Simulation summary

HSE06-D3(BJ)//r2SCAN+rVV10 run on a-HfO2 with an OH site density of 6.7 sites/nm², reaction O-[C3H9Si]* + GaMe3 → O-GaMe2* + [C3H9Si]Me (GaMe3 = trimethylgallium) at a full inhibitor layer of (dimethylamino)trimethylsilane (bound by SiMe3(NMe2) + H* → SiC3H9* + C2H7N; 2.5 per nm²), less one molecule per cell,, A = 1.19 nm² per cell (remark: not checked against measurements; one patch of a glass that a learned potential made) finished: ΔE‡ relative to the separated reactants = 1.23 eV, surface reaction barrier starting from the adsorbed state = 2.40 eV, ΔE, separated reactants → adsorbed products = -0.30 eV, energy of the separated products relative to the separated reactants = 0.26 eV
r2SCAN+rVV10 run on bare tungsten(110), reaction [C4H9S]* + Ta(NtBu)(NMe2)3 → NMe2* + [C4H9S]Ta(NtBu)(NMe2)2 (Ta(NtBu)(NMe2)3 = (tert-butylimido)tris(dimethylamido)tantalum) at a full inhibitor layer of butanethiol (bound by BuSH → C4H9S* + ½ H2; 6.1 per nm²), less one molecule per cell,, A = 1.48 nm² per cell (remark: not checked against measurements; from a constrained structure, not a true saddle; the reference layer relaxed to a lower form) finished: ΔE‡ relative to the separated reactants = 5.06 eV, surface reaction barrier starting from the adsorbed state = 5.80 eV
r2SCAN+rVV10 run on methyl-functionalized amorphous SiO2 (model of SiOCH) with 2.8 Si-CH3/nm² and 1.4 OH/nm², reaction O-[C3H9Si]* + AlH3(NMe3) → O-AlH2(NMe3)* + [C3H9Si]H (AlH3(NMe3) = trihydrido(trimethylamine)aluminium) at a full inhibitor layer of (dimethylamino)trimethylsilane (bound by SiMe3(NMe2) + H* → SiC3H9* + C2H7N; 0.7 per nm²), A = 1.45 nm² per cell (remark: not checked against measurements; an unconfirmed saddle; one patch of a glass that a learned potential made; the slab may have a lower form) finished: ΔE‡ relative to the separated reactants = 0.28 eV, surface reaction barrier starting from the adsorbed state = 0.80 eV
rev-vdW-DF2//r2SCAN+rVV10 run on bare ruthenium(0001), reaction Ru(EtCp)2 → C14H17Ru* + H* (by C-H scission; Ru(EtCp)2 = bis(ethylcyclopentadienyl)ruthenium) at a full inhibitor layer of CF3C2H4SH (bound by CF3C2H4SH → C3H4SF3* + ½ H2; 5.7 per nm²), less one molecule per cell,, A = 1.57 nm² per cell (remark: not checked against measurements; the reference layer relaxed to a lower form) finished: ΔE‡ relative to the separated reactants = 1.36 eV, surface reaction barrier starting from the adsorbed state = 1.99 eV, shift of the transition-state energy by the inhibitor, inhibited less uninhibited surface, each at its best site = 3.20 eV, ΔE, separated reactants → adsorbed products = 0.96 eV
optB88-vdW//r2SCAN+rVV10 run on bare copper(110), reaction Ru(tmm)(CO)3 → Ru(tmm)(CO)2* + CO* (Ru(tmm)(CO)3 = tricarbonyl(trimethylenemethane)ruthenium) at a full inhibitor layer of aniline (bound by aniline → C6H6N* + ½ H2; 3.7 per nm²), A = 1.08 nm² per cell (remark: not checked against measurements; from a constrained structure, not a true saddle) finished: ΔE‡ relative to the separated reactants = 0.56 eV, surface reaction barrier starting from the adsorbed state = 1.32 eV, shift of the transition-state energy by the inhibitor, inhibited less uninhibited surface, each at its best site = 1.79 eV
r2SCAN+rVV10 run on bare amorphous Al2O3, reaction [C6H5N]H* + Ru(EtCp)2 → [C6H5N]Ru(EtCp)* + EtCpH (Ru(EtCp)2 = bis(ethylcyclopentadienyl)ruthenium) at a full inhibitor layer of aniline (bound by aniline → C6H6N* + H*; 2.7 per nm²), less one molecule per cell,, 1.11 nm² cell (remark: not checked against measurements; one patch of a glass that a learned potential made) finished: ΔE‡ relative to the separated reactants = 2.45 eV, ΔE, separated reactants → adsorbed products = 1.19 eV, energy of the separated products relative to the separated reactants = 1.92 eV
optB88-vdW//r2SCAN+rVV10 run on amorphous Si3N4 with 4.3 NH2 and 4.3 NH per nm², reaction N-H* + HfCl4 → N-HfCl3* + HCl at a full inhibitor layer of octylphosphonic acid (bound by OctPO3H2 + NH2* → PC8H18O3* + NH3; 4.3 per nm²), 1.16 nm² cell (remark: not checked against measurements; from a constrained structure, not a true saddle; its edge-sharing tetrahedra may be unusually reactive; one patch of a glass that a learned potential made; the slab has a lower form) finished: ΔE‡ relative to the separated reactants = 3.44 eV, surface reaction barrier starting from the adsorbed state = 4.00 eV, shift of the transition-state energy by the inhibitor, inhibited less uninhibited surface, each at its best site = 4.66 eV
r2SCAN+rVV10 run on pristine TiN(100), reaction MoCl5 → MoCl4* + Cl* at a full inhibitor layer of acetone (bound by acetone → C3H5O* + ½ H2; 3.4 per nm²), A = 1.78 nm² per cell (remark: not checked against measurements; from a constrained structure, not a true saddle) finished: ΔE‡ relative to the separated reactants = -3.47 eV, shift of the transition-state energy by the inhibitor, inhibited less uninhibited surface, each at its best site = 2.16 eV